First-principles data

1. Al diffusion in the Cu bulk: GGA-PBEsol (remark: the same calculation in r2SCAN missed its lab check) ΔE_sub of Al relative to the most stable Al state there 0.00 eV, E(Al_Cu + V_Cu pair) − E(most stable Al state there) 1.20 eV
2. gaseous WF3Cl3, name: trichlorotrifluorotungsten: binary-encounter-Bethe (BEB) theory on Hartree-Fock orbitals with an ωB97M-V threshold (remark: not checked against measurements; Hartree-Fock's electronic state may differ from DFT's) total EI cross section (100 eV) 14.1 Å², total EI cross section (200 eV) 11.9 Å², total EI cross section (500 eV) 7.39 Å², total EI cross section (1000 eV) 4.59 Å²